First-principles data

amorphous Ga-Zn oxide (Ga:Zn = 2:1), Ga atom (bonded to 4 O; 3.61 Å from the defect) at interstitial H (charge -1; as a hydroxyl; nearest metals Ga at 2.4 Å, Ga at 2.5 Å, Ga at 2.6 Å, Ga at 2.8 Å and Zn at 3.0 Å) | HSE06 on r²SCAN geometries (remark: such values missed their lab check; a learned potential made the glass; metals trap two of the electrons; includes a lasting rearrangement of the glass) | ⁷¹Ga quadrupole coupling C_Q (eQV_zz/h): -16.9 MHz
a-InGaZnO (In:Ga:Zn = 3:2:1), Ga atom (bonded to 4 O; 3.69 Å from the defect) at an O vacancy (charge +2; the missing O was bonded to 1 In and 2 Ga; nearest metals In at 1.9 Å, Ga at 2.2 Å, Ga at 2.7 Å, Ga at 3.4 Å and Ga at 3.5 Å) | r2SCAN meta-GGA (remark: such values missed their lab check; a learned potential made the glass; includes a lasting rearrangement of the glass) | ⁷¹Ga quadrupole coupling C_Q (eQV_zz/h): -25.4 MHz | quadrupole asymmetry parameter η: 0.54
a-InGaZnO (In:Ga:Zn = 1:4:1), Ga atom (bonded to 4 O; 3.41 Å from the defect) at interstitial H (charge +1; as a hydroxyl; nearest metals Ga at 2.3 Å, Ga at 2.6 Å, In at 2.7 Å, Zn at 3.0 Å and Ga at 3.2 Å) | HSE06 on r²SCAN geometries (remark: such values missed their lab check; a learned potential made the glass) | ⁷¹Ga quadrupole coupling C_Q (eQV_zz/h): -15.5 MHz
a-InGaZnO (In:Ga:Zn = 2:3:1), Ga atom (bonded to 5 O; 3.93 Å from the defect) at interstitial H (charge -1; as a hydroxyl; nearest metals Ga at 2.5 Å, In at 2.7 Å, Ga at 2.9 Å, In at 2.9 Å and Ga at 3.1 Å) | r2SCAN meta-GGA (remark: such values missed their lab check; a learned potential made the glass; metals trap two of the electrons, and in HSE06 such forms are almost never as stable as charge +1) | ⁷¹Ga quadrupole coupling C_Q (eQV_zz/h): 20.8 MHz | quadrupole asymmetry parameter η: 0.71
amorphous Ga-Zn-O with Ga:Zn = 5:1, Ga atom (bonded to 4 O; 2.40 Å from the defect) at interstitial H (charge -1; as a hydroxyl; nearest metals Ga at 2.3 Å, Ga at 2.4 Å, Ga at 2.6 Å, Ga at 2.7 Å and Zn at 3.1 Å) | r2SCAN meta-GGA (remark: such values missed their lab check; a learned potential made the glass; metals trap two of the electrons) | ⁷¹Ga quadrupole coupling C_Q (eQV_zz/h): -34.7 MHz | quadrupole asymmetry parameter η: 0.77
amorphous In-Ga oxide (In:Ga = 1:5), Ga atom (bonded to 4 O; 2.90 Å from the defect) at interstitial H (charge -1; as H on metal; nearest metals Ga at 1.6 Å, Ga at 2.9 Å, In at 3.4 Å, In at 3.4 Å and Ga at 3.5 Å) | r2SCAN meta-GGA (remark: such values missed their lab check; a learned potential made the glass; usually not the lowest form at this charge) | ⁷¹Ga quadrupole coupling C_Q (eQV_zz/h): -16.9 MHz | quadrupole asymmetry parameter η: 0.81
am-Ga2O3, Ga atom (bonded to 4 O at 1.82 to 1.89 Å) (the 2nd highest in coupling of 4 such), quenched structure 8, no defects | r²SCAN with semicore states (remark: such values missed their lab check; a learned potential made the glass; the sign means little, as η is near 1) | ⁷¹Ga quadrupole coupling C_Q (eQV_zz/h): -19.9 MHz
amorphous In-Ga-O with In:Ga = 1:2, Ga atom (bonded to 5 O; 3.85 Å from the defect) at an O vacancy with one H 4.3 Å away (charge +1; as H on metal; the missing O was bonded to 1 In and 2 Ga; the metals nearest to the vacant site are Ga at 1.9 Å, In at 2.0 Å, Ga at 2.3 Å, In at 2.9 Å and Ga at 3.5 Å) | LAK on r²SCAN geometries (remark: such values missed their lab check; a learned potential made the glass) | ⁷¹Ga quadrupole coupling C_Q (eQV_zz/h): -17.2 MHz
a-InGaZnO (In:Ga:Zn = 4:1:1), Ga atom (bonded to 4 O; 2.56 Å from the defect) at an O vacancy (charge 0; the missing O was bonded to 2 In and 1 Ga; nearest metals In at 1.3 Å, In at 1.9 Å, Ga at 2.6 Å, Zn at 3.1 Å and In at 3.9 Å) | HSE06 on r²SCAN geometries (remark: such values missed their lab check; a learned potential made the glass) | ⁷¹Ga quadrupole coupling C_Q (eQV_zz/h): 29.2 MHz
a-InGaZnO (In:Ga:Zn = 5:1:6), Ga atom (with a share of the trapped electrons; neighbours O at 1.91, 1.92 and 2.02 Å; nearest metal Zn at 2.54 Å; 1.55 Å from the defect) at an O vacancy with one H 2.7 Å away (charge -1; as H on metal; the missing O was bonded to 1 In, 1 Ga and 1 Zn; the metals nearest to the vacant site are Ga at 1.6 Å, Zn at 1.7 Å, In at 2.3 Å, Zn at 3.2 Å and Zn at 3.7 Å) | r2SCAN meta-GGA (remark: such values missed their lab check; a learned potential made the glass; it may ionize in a larger cell; metals trap two of the electrons, and in HSE06 such forms are almost never as stable as charge +1) | ⁷¹Ga quadrupole coupling C_Q (eQV_zz/h): -26.1 MHz | quadrupole asymmetry parameter η: 0.84
amorphous In-Ga oxide (In:Ga = 1:1), Ga atom (bonded to 4 O; 2.66 Å from the defect) at interstitial H (charge -1; as H on metal; nearest metals Ga at 1.6 Å, In at 2.0 Å, Ga at 2.7 Å, In at 2.7 Å and Ga at 3.3 Å) | LAK on r²SCAN geometries (remark: such values missed their lab check; a learned potential made the glass; usually not the lowest form at this charge) | ⁷¹Ga quadrupole coupling C_Q (eQV_zz/h): 25.3 MHz
amorphous InGaZnO4 of low density (5.53 g/cm³), Ga atom (with a share of the trapped electrons; neighbours O at 1.87, 1.90 and 1.93 Å; nearest metal In at 2.72 Å; 1.76 Å from the defect) at an O vacancy (charge 0; the missing O was bonded to 2 In and 2 Ga; nearest metals Ga at 1.8 Å, In at 1.9 Å, Ga at 2.4 Å, In at 2.6 Å and Ga at 3.4 Å) | HSE06 on r²SCAN geometries (remark: such values missed their lab check; a learned potential made the glass) | ⁷¹Ga quadrupole coupling C_Q (eQV_zz/h): -13.3 MHz | quadrupole asymmetry parameter η: 0.70
amorphous Ga-Zn-O with Ga:Zn = 1:5, Ga atom (bonded to 4 O; 3.97 Å from the defect) at interstitial H (charge -1; as a hydroxyl; nearest metals Zn at 2.5 Å, Zn at 2.6 Å, Zn at 2.7 Å, Zn at 2.8 Å and Zn at 2.9 Å) | LAK on r²SCAN geometries (remark: such values missed their lab check; a learned potential made the glass; metals trap two of the electrons, and in HSE06 such forms are almost never as stable as charge +1; includes a lasting rearrangement of the glass) | ⁷¹Ga quadrupole coupling C_Q (eQV_zz/h): 20.3 MHz
a-InGaZnO (In:Ga:Zn = 3:1:2), Ga atom (bonded to 4 O; 3.80 Å from the defect) at an O vacancy holding one H (charge -1; as H on metal; the missing O was bonded to 1 In and 2 Zn; nearest metals Zn at 1.8 Å, Zn at 2.0 Å, In at 2.1 Å, In at 3.3 Å and Ga at 3.4 Å) | LAK on r²SCAN geometries (remark: such values missed their lab check; a learned potential made the glass; it may ionize in a larger cell; metals trap two of the electrons, and in HSE06 such forms are almost never as stable as charge +1) | ⁷¹Ga quadrupole coupling C_Q (eQV_zz/h): 14.6 MHz
amorphous Ga-Zn-O with Ga:Zn = 1:2, Ga atom (bonded to 4 O; 2.55 Å from the defect) at interstitial H (charge -1; as H on metal; nearest metals Ga at 1.5 Å, Ga at 2.6 Å, Zn at 2.9 Å, Zn at 3.0 Å and Ga at 3.1 Å) | LAK on r²SCAN geometries (remark: such values missed their lab check; a learned potential made the glass; usually not the lowest form at this charge; includes a lasting rearrangement of the glass) | ⁷¹Ga quadrupole coupling C_Q (eQV_zz/h): 8.0 MHz
a-InGaZnO (In:Ga:Zn = 1:3:6), Ga atom (neighbours O at 1.82, 1.82 and 1.88 Å; H at 1.62 Å; nearest metal Zn at 2.85 Å; 1.62 Å from the defect) at an O vacancy holding one H (charge +1; as H on metal; the missing O was bonded to 1 Ga and 3 Zn; nearest metals Ga at 1.7 Å, Zn at 2.0 Å, Zn at 2.1 Å, Zn at 2.6 Å and Zn at 3.4 Å) | r2SCAN meta-GGA (remark: such values missed their lab check; a learned potential made the glass) | ⁷¹Ga quadrupole coupling C_Q (eQV_zz/h): 10.2 MHz | quadrupole asymmetry parameter η: 0.25